DFT results

Q: What does r2SCAN+SOC give for a (100)-oriented surface of orthorhombic WMoIrAg (Pmma) (8.9 Å film)?
A: The mean density of states in a window of roughly ±0.2 eV centred on E_F is 0.751 states/eV per atom.

Task: estimate the DFT (PBEsol) result for a (001) film of MoRu6 (about 12 Å thick ({210} on the underlying cubic axes), with Ni for the outermost Ru).
Answer: work function Φ 4.62 eV

Task: estimate the DFT (r2SCAN) result for silicon substituting for oxygen in cubic RuO2 (ruthenium dioxide) (Pa-3) (12.5% Si).
Answer: lattice parameter a 4.990 Å, doped-site bond distance d_avg, averaged over the 3 nearest neighbours 2.036 Å and ΔV/V (per-atom volumes) 9.454 %

Q: What does DFT (r2SCAN) give for sulfur substituting for bromine in cubic K2RuBr6 (Fm-3m) (1 in 24)?
A: The spin polarization ratio near the Fermi energy is -34.66 %, the total magnetization of the cell is 7.268 Bohr magnetons and the largest local spin magnetic moment μ_spin is 1.492 Bohr magnetons.

Q: What does SOGGA give for antimony substituting for germanium in monoclinic Ag2FeGeSe4 (Pm) (1 in 4) (remark: doubtful: the moment doesn't fit the electron count, so bands are partly filled on this k-mesh)?
A: The total magnetization of the cell is 0.507 Bohr magnetons and the largest local spin magnetic moment μ_spin is 3.212 Bohr magnetons.

Q: What does DFT (r2SCAN) give for manganese substituting for iridium (site 1 of 2) in orthorhombic TaIr (Pmma) (1 in 12)?
A: The energy of substitution is 2.01 eV.

Q: What does hybrid DFT (HSE06) give for a (100)-oriented surface of tetragonal ScHfSn (P4/nmm) (10.5 Å film)?
A: The work function Φ is 3.79 eV.

Q: What does DFT (PBEsol) give for In substituting for Pd in SrPdZnGe2 (I-4m2) (1 in 5)?
A: The mean density of states in a window of roughly ±0.4 eV centred on E_F is 0.296 states/eV per atom.

Q: What does SCAN+rVV10 give for a (100)-oriented surface of tetragonal MgYSn2 (I4/mmm) (9.0 Å film)?
A: The work function Φ is 3.53 eV.

Task: estimate the r2SCAN+rVV10 result for selenium substituting for bismuth in rhombohedral Rb2KAu3Bi2 (R-3m) (1 in 8) (remark: doubtful).
Answer: energy of substitution -0.48 eV

Q: What does hybrid DFT (HSE06) give for tellurium substituting for sulfur (site 2 of 4) in orthorhombic Mg2Cd3S4Se (Imm2) (1 in 20)?
A: The energy of substitution is 0.64 eV.

Q: What does SevenNet-0 (machine-learned potential) give for neutral antisite indium on the gallium sublattice (site 3 of 3) in monoclinic In4Ga3AlSb8 (Cm) (32-atom cell, from the pure elements)?
A: The E_form is 0.04 eV.

Task: estimate the PET-OMat-S (machine-learned potential) result for BeHgS2 (Pmn21).
Answer: heat of formation -0.52 eV atom⁻¹

Q: What does r2SCAN+D3(BJ) give for monoclinic TaWReS6 (Cm)?
A: The calculated band gap is 0.66 eV.

Q: What does DFT (r2SCAN) give for S substituting for F (site 1 of 5) in NaZr2TiF11 (C2/m) (1 in 22)?
A: The calculated largest eigenvalue gap in the neighborhood of the Fermi level is 2.379 eV and the calculated highest occupied to lowest unoccupied eigenvalue gap is 0.000 eV.

Task: estimate the DFT (r2SCAN) result for rhombohedral gallium fluoride.
Answer: calculated largest eigenvalue gap in the neighborhood of the Fermi level 6.221 eV and calculated highest occupied to lowest unoccupied eigenvalue gap 6.221 eV
As measured, it has a band gap of 9.8 eV.

Task: estimate the DFT (r2SCAN) result for orthorhombic Sc6Ir5 (Immm).
Answer: volume per atom 17.8 Å³/atom

Task: estimate the DFT (r2SCAN) result for orthorhombic ZrNbSi (Pnma).
Answer: heat of formation -0.81 eV atom⁻¹

Task: estimate the DFT-LDA result for 6H-BaFeO3.
Answer: mean density of states in a window of roughly ±0.4 eV centred on E_F 0.308 states/eV per atom, spin polarization ratio near the Fermi energy -34.32 % and largest local spin magnetic moment μ_spin 3.448 Bohr magnetons

Task: estimate the PBEsol+D3 result for the (11-20) surface of RbMgSbBr6 (P312) (10.6 Å film) (remark: doubtful: it includes the strain energy of another functional's geometry).
Answer: surface energy σ 0.32 J/m^2

Task: estimate the HISS result for triclinic TiSn3S5Se3 (P1).
Answer: mean density of states in a window of roughly ±0.4 eV centred on E_F 0.034 states/eV per atom

Task: estimate the DFT-LDA result for Sc5NO5 (C2/m).
Answer: mean density of states in a window of roughly ±0.4 eV centred on E_F 0.241 states/eV per atom

Task: estimate the HISS result for a (100)-oriented surface of tetragonal BaAg2BSe4 (I-42m) (13.6 Å film).
Answer: calculated band gap 0.00 eV

Task: estimate the r2SCANh result for Ag2Ga2STe3 (C2).
Answer: calculated largest eigenvalue gap in the neighborhood of the Fermi level 1.452 eV and calculated highest occupied to lowest unoccupied eigenvalue gap 1.452 eV